First-principles data

We ran r²SCAN on an iridium substitutional on aluminum in YAG (yttrium aluminum garnet) (16a site, CN = 6 (O), d_avg = 1.92 Å) (remark: the spin is unsure) and found that its local moment on the Ir atom (charge +3, in its PAW sphere) is 1.57 μB, its local moment on the Ir atom (charge +2, in its PAW sphere) is 1.21 μB and its local moment on the Ir atom (charge +1, in its PAW sphere) is 0.70 μB.